DFT results

formula	space group	system	method	result
orthorhombic SnPb3S4	Cmmm, orthorhombic	P = 3 GPa	DFT-r2SCAN	distance from sulfur to the furthest atom in its first coordination sphere 2.957 Å; volume strain εV -4.809 %
La2YIn3S6	C2/m	+1.5% biaxial strain in the (010) plane	DFT-HSE06	distance from sulfur to the furthest atom in its first coordination sphere 3.382 Å; out-of-plane strain ε⊥ for the (010) orientation -0.941 %
orthorhombic C2H4S2	Pna2_1, orthorhombic	P = 3 GPa	HSE06+D3	distance from sulfur to the furthest atom in its first coordination sphere 1.628 Å; volume strain εV -21.02 %
orthorhombic MnCd3S3Se	Amm2, orthorhombic	biaxially strained by +2% in the (001) plane	DFT-PBEsol	distance from sulfur to the furthest atom in its first coordination sphere 2.552 Å; out-of-plane strain ε⊥ for the (001) orientation -3.053 %
monoclinic C10H8N2S2	P2_1/c, monoclinic	P = 3 GPa	HSE06+D3	distance from sulfur to the furthest atom in its first coordination sphere 1.733 Å; volume strain εV -15.00 %
triclinic SrSbS4	P-1, triclinic	-	DFT-r2SCAN	distance from sulfur to the furthest atom in its first coordination sphere 2.847 Å
monoclinic C3H2F6O4S2	P2_1, monoclinic	P = 2 GPa	HSE06+D3	distance from sulfur to the furthest atom in its first coordination sphere 1.420 Å; volume strain εV -12.40 %
orthorhombic Cu2GeS3	Imm2, orthorhombic	-	DFT-r2SCAN	distance from sulfur to the furthest atom in its first coordination sphere 2.357 Å